DFT results

With HSE06, we obtain for the (010) surface of Ta3O7F (space group Cmmm) (16.0 Å film) a specific surface energy of 1.22 J m-2.
Calculations on Sr₂TiAlO₆ (space group No. 225) with AM05 yield a DOS within ~0.4 eV of EF of 0.472 states/eV per atom.
With r²SCAN, we obtain for the (11-20) surface of Ta₂BP (space group No. 194) (8.3 Å film) an average nearest-neighbor distance of 2.279 angstrom, a film thickness t from the outermost nuclear positions of 7.015 angstrom and a minimum nearest-neighbour distance of 2.162 angstrom.
With r²SCAN, we obtain for a neutral titanium vacancy (site 1 of 3) in Ti₂Se₃ (space group No. 163) (40-atom cell) a DOS within ~0.4 eV of EF of 0.558 states/eV per atom.
With PBEsol, we obtain for B₃N₂P (space group No. 119) an elastic tensor component C33 of 567.4 GPa, an elastic tensor component C44 of 291.9 GPa, a Poisson's ratio (Voigt–Reuss–Hill average) of 0.148, a HV (empirical estimate) of 38.12 GPa, a longitudinal wave velocity of the polycrystalline aggregate of 13.54 km s⁻¹ and a transverse sound velocity vt of the polycrystalline aggregate of 8.704 km s⁻¹.
Calculations on the (0 1 0) surface of AgInTiS₃ (space group No. 63) (15.1 Å film) with HISS yield a VBM depth below vacuum of 4.61 eV.
With r2SCAN+D3(BJ), we obtain for a sheet of HfSTe (space group Pm) (1 layer) (remark: doubtful: the cells may differ in a second way, such as a distortion that only some of them made, so their differences needn't come from the stated change) a calculated bandgap energy of 0.24 eV.
With HSE06, we obtain for a neutral oxygen vacancy (site 5 of 5) in Sc₂Zn₂O₅ (space group No. 160) (36-atom cell) a calculated largest eigenvalue gap in the neighborhood of the Fermi level of 2.373 eV and a calculated occupied-unoccupied gap of 2.373 eV.
With PBEsol, we obtain for a tungsten-on-gallium substitution in zinc-blende GaP (space group No. 216) (1 in 16) a total magnetic moment per cell of 1 μ_B and a maximum spin magnetic moment on a single atom of 0.450 μ_B.
Calculations on S substituting for B in Ba2Pt6BGe (space group R-3m) (1 in 4) with r²SCAN yield an energy of substitution of 0.32 eV.
With r²SCAN, we obtain for the (10-10) surface of PdNi₂ (space group No. 164) (4.5 Å film) a work function φ of 4.70 eV.
Calculations on the (1 0 1) surface of LiLuF₄ (space group No. 88) (9.2 Å film) with HISS+SOC (remark: doubtful: it includes the strain energy of another functional's geometry) yield a specific surface energy of 1.08 J m-2.
With r2SCAN+SOC, we obtain for the (10-11) surface of Pt₂Sn₅ (space group No. 166) (11.7 Å film) a DOS within ~0.2 eV of EF of 0.416 states/eV per atom.
With r²SCAN, we obtain for an arsenic-on-tellurium substitution in Ag₂CdGeSe₂Te₂ (space group No. 42) (1 in 8) an a-axis lattice constant of 8.409 angstrom, a length of lattice vector b of 8.771 angstrom, a cell length c of 12.48 angstrom, a mean dopant–neighbour distance over the 4 closest atoms of 2.520 angstrom and a relative change in volume per atom of -1.776 %.
Calculations on Co₂S₂₅ (space group No. 1) (far pair) with r2SCAN+rVV10 yield a total magnetic moment per cell of 2 μ_B and a maximum spin magnetic moment on a single atom of 1.680 μ_B.
With r²SCAN, we obtain for a neutral Ag-on-Ti antisite (next to 4 Ag and 8 Ti) in Ti4AuAg (space group P4/mmm) (24-atom cell) a mean outward displacement of first-shell atoms from the defect site of 0.007 angstrom and a maximum atomic displacement in the host lattice of 0.072 angstrom.